In-Ga-Zn oxide (amorphous, 2:1:2 metal atomic ratio), In atom (bonded to 6 O; 3.41 Å from the defect) at interstitial H (charge +1; as a hydroxyl; nearest metals Ga at 2.3 Å, Zn at 2.5 Å, In at 2.5 Å, Ga at 2.6 Å and Zn at 2.9 Å)
functional: HSE06 on r²SCAN geometries
remark: such values missed their lab check, which had only other elements; a learned potential made the glass
quadrupole coupling C_Q of ¹¹⁵In: 356 MHz

amorphous Ga-Zn oxide (Ga:Zn = 1:5), Zn atom (neighbours O at 1.92, 1.98, 2.03 and 2.05 Å; nearest metal Zn at 2.85 Å; 4.3 Å from the defect) at an O vacancy (charge +1; the missing O was bonded to 2 Ga and 1 Zn; nearest metals Ga at 1.6 Å, Zn at 2.0 Å, Ga at 2.9 Å, Zn at 3.0 Å and Ga at 3.4 Å)
functional: LAK on r²SCAN geometries
remark: not checked against measurements; a learned potential made the glass; the isotropic part lacks core polarization; this form is never the stable one in HSE06
isotropic ⁶⁷Zn hyperfine coupling: 8.8 MHz
principal ⁶⁷Zn hyperfine value (smallest in size): 8.2 MHz
principal ⁶⁷Zn hyperfine value (middle in size): 8.3 MHz
principal ⁶⁷Zn hyperfine value (largest in size): 9.9 MHz

the (11-26)[1-100] symmetric tilt grain boundary in hcp Ru
functional: LAK + Landauer transport
remark: the same calculation in r2SCAN missed its lab check
specific resistance: 0.575 fΩ m²
mean electron reflection probability: 50.4 %
Landauer conductance per area: 0.8765 ×10¹⁵ S/m²

Ga replacing Al at the 180° (21-30) DW in wurtzite-phase AlN, IDB*, kink density 1 per 2.5 cells, wall displacement via kink migration, charge 0, wall coverage one defect per 82 Å²
functional: r²SCAN on r²SCAN+rVV10 geometries
remark: not checked against measurements
binding energy to the wall (positive if they attract): 0.002 eV
size of its energy difference between the two domains: 0.000 eV